[DFT-HSE06] regular Si-Si bond with added 2 F near the interface of SiO₂ on Si₀.₇₅Ge₀.₂₅(001) strained to Si, 1.5 angstroms inside the Si₀.₇₅Ge₀.₂₅ from interface 1 (remark: one site in one model; includes a wider rearrangement of the stack; its depth differs with its charge; not checked against measurements): binding energy (positive if bound) relative to 2 separate atoms of interstitial F 8.4 Å into the Si0.75Ge0.25 (Fermi level at the VBM of Si0.75Ge0.25) = 2.87 eV, binding energy (positive if bound) relative to 2 separate atoms of interstitial F 8.4 Å into the Si0.75Ge0.25 (Fermi level at mid-gap of Si0.75Ge0.25) = 3.78 eV, binding energy (positive if bound) relative to 2 separate atoms of interstitial F 8.4 Å into the Si0.75Ge0.25 (Fermi level at the CBM of Si0.75Ge0.25) = 3.32 eV